Simulation summary

chalcopyrite AgInS2, r2SCAN-optimized structure | r²SCANh | computed band-gap energy: 1.42 eV; vs experiment: band gap = 1.9 eV (chalcopyrite)
Cs2Hg6S7 in P42nm, #102, structure from r2SCAN with the rVV10 vdW correction | an optimally tuned hybrid with spin-orbit coupling | computed band-gap energy: 1.92 eV; vs experiment: band gap = 1.64 eV (direct)